First-principles data

With RPBE, we obtain for Sc5GaN6 (P2/m) an electron effective mass m* of 0.26 m₀.
With DFT (r2SCAN), we obtain for LaBiAl2O6 (R32) an electron effective mass m* of 0.33 m₀.
With PBE+D3(BJ), we obtain for ordered Mo0.75W0.25S2 (Imm2) (remark: doubtful) an electron effective mass m* of 0.57 m₀.
Calculations on La2PbTiO6 (R-3) with DFT (LDA) (remark: doubtful) yield an electron effective mass m* of 2.71 m₀.
Calculations on Pb2SnTiO6 (P4mm) with DFT-PBEsol (remark: doubtful) yield an electron effective mass m* of 0.77 m₀.
Calculations on ordered Ge0.25Si0.75O2 (C2) with DFT-PBE yield an electron effective mass m* of 0.62 m₀.
With DFT-PBE, we obtain for MgScGaO4 (R3m) (uniaxial strain ε = +3% along [0001]) an electron effective mass m* of 0.41 m₀.
Calculations on HfSnSi2O8 (Pm) (+3% biaxial strain in the (001) plane, other dimensions held) with DFT-PBEsol yield an electron effective mass m* of 0.36 m₀.
With DFT-PBEsol, we obtain for GeZnSn2O6 (R3) an electron effective mass m* of 0.46 m₀.
Calculations on a sheet of Pb2SSe with DFT-PBEsol (remark: doubtful) yield an electron effective mass m* of 0.13 m₀.
Calculations on Ba2AlTaO6 (P4/mmm) with TPSS (remark: doubtful) yield an electron effective mass m* of 0.43 m₀.
Calculations on ordered CdSe0.5S0.5 (Pmn21) ((001)-plane biaxial strain: +0.5%) with revPBE yield an electron effective mass m* of 0.10 m₀.